crystal; symmetry; case; method; remark; result; observed
Al4Sb3P; P-43m; -; PBE; -; enthalpy of formation -0.23 eV atom⁻¹; -
AlCu3; P4/mmm; neutral point defect Al_Cu (site 2 of 2), simulation box of 32 atoms; PBE; -; density of electronic states g(E) within roughly 0.4 eV on either side of the Fermi level 0.285 states/eV per atom; -
NiFe; P-6m2; -; r2SCAN+rVV10; -; "density of electronic states g(E) within roughly 0.2 eV on either side of the Fermi level 0.690 states/eV per atom; ⟨v_F⟩ 3.915 10⁵ m/s; electron spin polarization in an energy window around E_F -62.36 %; maximum local spin moment 2.736 μ_B"; Fe0.5Ni0.5 (alloy, Fm-3m): ordered moment 2.54 μB (single crystal, for Fe, 300 K, disordered, neutron scattering)
CsCl-type CaTl; Pm-3m; neutral Tl vacancy, 32-atom cell; r2SCAN; -; density of electronic states g(E) within roughly 0.4 eV on either side of the Fermi level 0.484 states/eV per atom; -
zinc silicon nitride(11-20); R3m; slab thickness = 4.5 Å; HSE06@PBE; -; theoretical E_g 2.36 eV; -
Pb4SnTe5(11-20); R-3m; slab thickness = 4.5 Å; HSE06; -; theoretical E_g 1.55 eV; Pb0.8Sn0.2Te (alloy, Fm-3m): band gap 0.21 eV (300 K, p-type, near-surface region, from extrapolation of capacitance curve, electrolyte capacitance-voltage)
C49-titanium disilicide; -; point defect Sb_Si (12-fold site), 25% Sb doping; r2SCAN; -; density of electronic states g(E) within roughly 0.4 eV on either side of the Fermi level 0.520 states/eV per atom; -
antifluorite potassium sulfide(111); -; slab thickness = 16.6 Å; PBE+D3; -; ionisation energy 3.23 eV; -
NaTl; Pm-3m; (110) surface, 10.9 Å film; PBE+D3(BJ); doubtful: it includes the strain energy of another functional's geometry; surface energy per unit area 0.47 J/m2; -
Al3IrRh2; Cmmm; -; LDA; -; "a 4.192 Å; lattice parameter b 12.56 Å; lattice parameter c 2.960 Å"; -
zincblende Si0.5Ge0.5; F-43m; -; r2SCAN; -; bulk modulus K 84 GPa; -
α-quartz germanium dioxide(0001); -; slab thickness = 7.6 Å; revTPSS; -; conduction band minimum below the vacuum level 5.23 eV; -
Co3Ni2Si10; P-1; point defect Au_Ni, 1 in every 4 substituted; PBEsol; -; density of electronic states g(E) within roughly 0.4 eV on either side of the Fermi level 0.215 states/eV per atom; -
AlAsCuI; I212121; -; PET-OMAD-S+D3(BJ) (machine-learned potential); -; enthalpy of formation -0.17 eV atom⁻¹; -
rhombohedral molybdenum disulfide; -; two-dimensional crystal, 3 monolayers; rev-vdW-DF2; doubtful; average electron effective mass 0.47 mₑ; -
Al2Ge2KO8Rb; P3; -; PBE; -; enthalpy of formation -2.27 eV atom⁻¹; -
Ge4Ni7PdSi4; Pm; -; AM05; doubtful: it includes the strain energy of another functional's geometry; enthalpy of formation -0.47 eV atom⁻¹; -
potassium molybdate; P-1; point defect Ba_K (site 2 of 2), 1 in every 8 substituted; PBEsol; doubtful: two programs disagree under PBEsol; maximum local spin moment 0.492 μ_B; -
Cs4HFI2; Cmmm; -; BLYP; doubtful; harmonic average of the effective mass of holes over crystal directions 6.223 mₑ; -
ordered Ge1.5Si1.5N4; R-3m; point defect Ga_Ge, 1 in every 6 substituted; PET-OMat-S (machine-learned potential); -; substitutional energy 0.86 eV; -
HfO8SiTi2; Pm; -; PBEsol; -; "theoretical widest DOS gap near the Fermi level E_F 1.734 eV; theoretical energy separation between the highest filled and lowest empty states 1.734 eV"; -
CoPt2Cu; Pmmm; (110) surface, 8.6 Å film; PBEsol; -; E_vac − E_F 5.29 eV; -
hafnium silicate(100); P-421m; slab thickness = 6.7 Å; revTPSS; -; conduction band minimum below the vacuum level 4.06 eV; -
Cd2Hg3ZnSe3Te3; Cm; -; SevenNet-l3i5 (machine-learned potential); -; "VRH shear modulus G 11.87 GPa; Hill-averaged Young's modulus 32.21 GPa; highest zone-center phonon frequency of the computed cell 177.3 cm-1; mixing energy relative to Cd5ZnSe3Te3 and Hg5ZnSe3Te3 in the Cm structure -0.471 meV atom⁻¹; Poisson's ratio (Voigt–Reuss–Hill average) 0.357; longitudinal wave velocity of the polycrystalline aggregate 2.874 km s⁻¹"; -